Computed values

MACE-MPA-0 (machine-learned potential) gives Zn substituting for B in cubic BN (1 in 27) a substitution energy of 5.40 eV.